Simulation summary

r²SCAN+rVV10 run on R-3m KPrS2(0001) on P42/n Ag4SiO4(101) finished: W_sep = 1.10 J/m2, shortest nearest-neighbor distance across the interface = 2.41 Å, interfacial dipole energy = -3.29 eV
r²SCAN+rVV10 run on P63/mmc Re(0001) on P63mc AlN(11-20) (remark: this method failed a lab check: work of separation) finished: W_sep = 2.83 J/m2
r²SCAN+rVV10 run on Pbam Ti9Se2(010) on P-3m1 TiS2(0001) (remark: this method failed a lab check: work of separation) finished: W_sep = 1.95 J/m2
r²SCAN+rVV10 run on Au(111) on BaO-ended BaZrO3(001) (cubic perovskite structure) (remark: this method failed a lab check: a work of adhesion's change between two substrates) finished: W_sep = 0.690 J/m2, metal–substrate work of adhesion W_a (not exceeding 2σ_metal) = 0.687 J/m2, Young's contact angle = 116 deg
r²SCAN+rVV10 run on tetragonal K₂HgO₂(001) covered by tetragonal InGaP₂(100) [zincblende (110)] finished: W_sep = 0.225 J/m2, shortest nearest-neighbor distance across the interface = 3.19 Å, interfacial dipole energy = 0.895 eV
r²SCAN+rVV10 run on cubic InAs(110) covered by fcc Al(111) (remark: this method failed a lab check: work of separation) finished: W_sep = 0.837 J/m2
r²SCAN+rVV10 run on I4/mmm ZrAl3(001) on P4/mbm YB4(110) finished: W_sep = 2.92 J/m2, shortest nearest-neighbor distance across the interface = 2.12 Å, contact potential across the interface = -0.610 eV
r²SCAN+rVV10 run on orthorhombic BaTiO₃(100) covered by rock-salt HoAs(100) (remark: this method failed a lab check: work of separation) finished: W_sep = 1.88 J/m2
r²SCAN+rVV10 run on Pnnm CrB4(100) on Pnna BiTaO4(010) (remark: this method failed a lab check: work of separation) finished: W_sep = 2.22 J/m2
r²SCAN+rVV10 run on rock-salt MgO(100) covered by hexagonal BaAgSb(101̄0) finished: W_sep = 0.385 J/m2, shortest nearest-neighbor distance across the interface = 2.42 Å, interfacial dipole energy = 0.447 eV
r²SCAN+rVV10 run on hexagonal MoS₂(0001) covered by tetragonal NbTe₄(100), lattice match 2 (remark: this method failed a lab check: work of separation) finished: W_sep = 0.264 J/m2
r²SCAN+rVV10 run on cubic ZrRu(110) covered by fcc Pt(110) finished: W_sep = 4.91 J/m2, shortest nearest-neighbor distance across the interface = 2.56 Å, contact potential across the interface = 1.13 eV
r²SCAN+rVV10 run on R-3c AlF3(11-20) on Fm-3m CaS(100) finished: W_sep = 0.701 J/m2, shortest nearest-neighbor distance across the interface = 2.20 Å, interfacial dipole energy = 2.43 eV
r²SCAN+rVV10 run on monoclinic HfSe₃(001) covered by tetragonal CuInS₂(110) finished: W_sep = 0.394 J/m2, shortest nearest-neighbor distance across the interface = 2.86 Å, interfacial dipole energy = -0.108 eV
r²SCAN+rVV10 run on cubic ScPt(111) covered by hexagonal AuSn(101̄1) finished: W_sep = 2.57 J/m2, shortest nearest-neighbor distance across the interface = 2.72 Å, contact potential across the interface = 1.86 eV
r²SCAN+rVV10 run on R-3m AgInO2(01-12) on Pnma GaO2H(100) finished: W_sep = 0.694 J/m2, shortest nearest-neighbor distance across the interface = 1.45 Å, interfacial dipole energy = -0.585 eV